Simulation summary

| formula | space group | theory | relative increase in electrical resistivity with temperature at 300 K [% per K] | electrical resistivity at 77 K [μΩ·cm] | 8 nm wire resistivity at 300 K along the best of three axes [μΩ·cm] | current-weighted average electron MFP ⟨ℓ⟩ at 300 K [nm] | Drude relaxation time at 300 K [fs] | electron thermal conductivity ke at 300 K (WF law) [W/(m K)] |
|---|---|---|---|---|---|---|---|---|
| LiCaPb | P-6m2 | DFT (r2SCAN) | 0.36 | 10 | 83 | 8.1 | 13 | 14 |